First-principles data

When W at the Al position in AlGa7As8 (F-43m, #216) (chemically ordered alloy) is calculated with DFT-r2SCAN (remark: this charge state isn't settled), the QTAIM charge of the W atom with the defect in the 0 charge state is 0.87 e.
We ran DFT-r2SCAN on W at the Ga position in AlGa3P4 (P-43m, #215) (chemically ordered alloy) and found that its QTAIM charge of the W atom with the defect in the +1 charge state is 1.17 e, its QTAIM charge of the W atom with the defect in the 0 charge state is 1.03 e and its QTAIM charge of the W atom with the defect in the -1 charge state is 0.89 e.
We ran DFT-r2SCAN on W at the Al position in Al8SbAs7 (F-43m, #216) (site 16e of an ordered alloy, neighbours 3×As and 1×Sb, ⟨d⟩ = 2.49 Å) and found that its QTAIM charge of the W atom with the defect in the +1 charge state is 0.88 e and its QTAIM charge of the W atom with the defect in the 0 charge state is 0.77 e.